V2SrO6 (space group C2/c); DFT (r2SCAN); G-modulus: 11 GPa; elastic modulus: 29 GPa
LuCo2B2 (space group I4/mmm); DFT (r2SCAN); G-modulus: 127 GPa; elastic modulus: 299 GPa
Li2Zr3Ge3 (space group P63/mcm), no spin; DFT (r2SCAN); G-modulus: 52 GPa; elastic modulus: 130 GPa
InPd2Y (space group Fm-3m); DFT (r2SCAN); G-modulus: 34 GPa; elastic modulus: 93 GPa
Ba2Pd12In5 (space group R-3m); DFT (r2SCAN); G-modulus: 23 GPa; elastic modulus: 64 GPa
Os2SbAsTe2 (space group P-1); DFT (r2SCAN); G-modulus: 92 GPa
MgThSi (space group I4/mmm); DFT (r2SCAN); G-modulus: 56.6 GPa
Ca2O(OH)2 (space group P-3m1); r2SCAN+rVV10; G-modulus: 17 GPa; elastic modulus: 45 GPa
CdLu2Se4 (space group Fd-3m); r2SCAN+rVV10; G-modulus: 20 GPa; elastic modulus: 55 GPa
ReGaBeO6 (space group P2_12_12); r2SCAN+rVV10; G-modulus: 27 GPa; elastic modulus: 66 GPa
Zn2CuK3As3 (space group P-62m); r2SCAN+rVV10; G-modulus: 23 GPa; elastic modulus: 57 GPa
VCsO3 (space group Pbcm); DFT (r2SCAN); G-modulus: 13 GPa; elastic modulus: 34 GPa
Os2NiV (space group Cmcm); DFT (r2SCAN); G-modulus: 162 GPa; elastic modulus: 415 GPa
Sn2Cu6Ni (space group P3m1); DFT (r2SCAN); G-modulus: 34 GPa; elastic modulus: 96 GPa
FeRe3V3Si (space group R3m); DFT (r2SCAN); G-modulus: 141 GPa; elastic modulus: 358 GPa
TaCrGe (space group P4/nmm); DFT (r2SCAN); G-modulus: 79 GPa; elastic modulus: 205 GPa